Simulation summary

HSEsol gives V6GeSb (Pm-3) a N(E) within ~0.4 eV of EF of 0.675 states/eV per atom.
r2SCAN+SOC gives an Y-on-La substitution (YLa) in Ga₄IrLa₂Rh₃ (C222, no. 21) (1/6 substitution) a N(E) within ~0.4 eV of EF of 0.474 states/eV per atom.
LDA (VWN) predicts that Hf₂Pd₉Zr (P4/mmm, no. 123) (remark: doubtful: the average over energy may be far from the value at the Fermi level itself, and can even change the other way) has a N(E) within ~0.4 eV of EF of 0.640 states/eV per atom.
r2SCAN+rVV10 gives an In-on-Fe substitution (InFe) in Al₃Fe₂Si (Fd3̄m, no. 227) (1/8 substitution) (remark: doubtful: the average over energy may be far from the value at the Fermi level itself, and can even change the other way) a N(E) within ~0.4 eV of EF of 0.481 states/eV per atom.
PBEsol gives a Ge-on-Sn substitution (GeSn) in Ga₂SnTi₅ (Fmmm, no. 69) (1/4 substitution) a N(E) within ~0.4 eV of EF of 1.228 states/eV per atom.
r2SCAN+rVV10 gives NiPtSc₂Zn₄ (Amm2, no. 38) a N(E) within ~0.4 eV of EF of 0.499 states/eV per atom.
r2SCAN gives a Sn-on-In substitution (SnIn) (8-fold site) in ordered In₀.₅Al₀.₅As (Amm2, no. 38) (1/12 substitution) a N(E) within ~0.4 eV of EF of 0.312 states/eV per atom.
r2SCAN predicts that a neutral N interstitial defect (Nᵢ) in Al₅Pd (I4/mcm, no. 140) (48-atom simulation cell) has a N(E) within ~0.4 eV of EF of 0.242 states/eV per atom.
LDA gives a neutral As vacancy in In4N2AsSb (Pmm2) (32-atom cell) a N(E) within ~0.4 eV of EF of 0.200 states/eV per atom.
HSE06 gives a neutral vacancy on the Mg sublattice (VMg) in Hf₃Mg₃Zr (P6₃/m, no. 176) (28-atom simulation cell) a N(E) within ~0.4 eV of EF of 0.675 states/eV per atom.
rVV10 gives a vanadium-on-Ta substitution in SSe₃TaW (P6̄m2, no. 187) (1/6 substitution) a N(E) within ~0.4 eV of EF of 0.371 states/eV per atom, a degree of spin polarisation around EF of -4.79 %, a total magnetization of the cell of 1.657 μB and a maximum atom-resolved spin moment of 1.216 μB.
HSE12 predicts that Al₂Ni₂Si₂TaTi (Pmm2, no. 25) has a N(E) within ~0.4 eV of EF of 0.356 states/eV per atom and a maximum zone-centre vibrational frequency of the computational cell of 399.0 cm^-1.
PBEsol predicts that a sheet of MnCoNiSe3 (remark: doubtful) has a N(E) within ~0.4 eV of EF of 0.674 states/eV per atom, a degree of spin polarisation around EF of 14.19 % and a maximum atom-resolved spin moment of 2.373 μB.
optB88-vdW predicts that Ni₃RuSi₈ (Fmmm, no. 69) has a N(E) within ~0.4 eV of EF of 0.229 states/eV per atom.
HSE06 predicts that hexagonal GeMn₃ has a N(E) within ~0.4 eV of EF of 0.523 states/eV per atom, a degree of spin polarisation around EF of -49.89 % and a maximum atom-resolved spin moment of 3.993 μB. In the lab, GeMn3 (P63/mmc) shows an ordered moment of 2 μB (hexagonal, for Mn, neutron diffraction).
HSE06 predicts that a Co-on-Al substitution (CoAl) (site 1 of 2) in D022 Al₃Ti (1/27 substitution) has a N(E) within ~0.4 eV of EF of 0.371 states/eV per atom, a degree of spin polarisation around EF of -0.54 %, a total magnetization of the cell of 3.279 μB and a maximum atom-resolved spin moment of 2.411 μB.
LDA predicts that a Zr-on-La substitution (ZrLa) in CoIn₅La (P4/mmm, no. 123) (1/4 substitution) has a N(E) within ~0.4 eV of EF of 0.487 states/eV per atom.
r2SCAN gives HfRu3C (Pm-3m) a N(E) within ~0.4 eV of EF of 0.298 states/eV per atom.
HSE06 gives a neutral H interstitial defect (Hᵢ) in Mn₆N (C2/m, no. 12) (28-atom simulation cell) a N(E) within ~0.4 eV of EF of 0.729 states/eV per atom.
r2SCAN gives CaCoO (P4₂/mmc, no. 131) a N(E) within ~0.4 eV of EF of 0.433 states/eV per atom, a degree of spin polarisation around EF of -90.84 % and a maximum atom-resolved spin moment of 1.345 μB.
r2SCAN gives a C-on-S substitution (CS) in CuS₂Se₃Y₆ (C2/m, no. 12) (1/8 substitution) a N(E) within ~0.4 eV of EF of 0.401 states/eV per atom.
PBEsol gives an Ag-on-Zn substitution (AgZn) in NbTiZn₄ (F4̄3m, no. 216) (1/16 substitution) a N(E) within ~0.4 eV of EF of 0.995 states/eV per atom.
GAM predicts that an Ir-on-vanadium substitution (Ir_V) in D022 Pt₃V (x_Ir = 12.5%) has a N(E) within ~0.4 eV of EF of 1.013 states/eV per atom, a degree of spin polarisation around EF of 28.05 %, a total magnetization of the cell of 4.707 μB and a maximum atom-resolved spin moment of 1.301 μB.
HSE06 predicts that a neutral vacancy on the N sublattice (VN) (next to 1 Al and 3 Ga) in AlGa₂N₂P (P6₃mc, no. 186) (36-atom simulation cell) has a N(E) within ~0.4 eV of EF of 0.096 states/eV per atom.
HSE06 gives a Pb-on-Mg substitution (PbMg) in MgPPt₅ (P4/mmm, no. 123) (1/4 substitution) a N(E) within ~0.4 eV of EF of 0.213 states/eV per atom.
PBEsol gives an Al-on-Ga substitution (AlGa) (5-fold site) in AgCa₂Ga₃Pt₄ (P4̄m2, no. 115) (1/12 substitution) a N(E) within ~0.4 eV of EF of 0.362 states/eV per atom.
HSE06 predicts that neutral antisite Al on the Ni sublattice (AlNi) (site 2 of 3) in AlGe₃Ni₄Sr₂ (P4̄m2, no. 115) (30-atom simulation cell) has a N(E) within ~0.4 eV of EF of 0.465 states/eV per atom.
HISS predicts that AlGePt₄Sc₂ (Amm2, no. 38) has a N(E) within ~0.4 eV of EF of 0.212 states/eV per atom.
optB88-vdW gives a Mg-on-Ca substitution (MgCa) in Al₃Ca₂Pt (R3̄m, no. 166) (x_Mg = 6.25%) a N(E) within ~0.4 eV of EF of 0.459 states/eV per atom.
AM05 gives a neutral Y interstitial in CaYSc2Se4 (P2/m) (32-atom cell) a N(E) within ~0.4 eV of EF of 0.549 states/eV per atom.
r2SCAN gives a neutral Ca interstitial in Ca2Pt3InAl4 (P-4m2) (30-atom cell) a N(E) within ~0.4 eV of EF of 0.429 states/eV per atom.
r2SCAN predicts that a neutral C interstitial defect (Cᵢ) in N₅O₂Zr₅ (C2/m, no. 12) (36-atom simulation cell) has a N(E) within ~0.4 eV of EF of 0.087 states/eV per atom.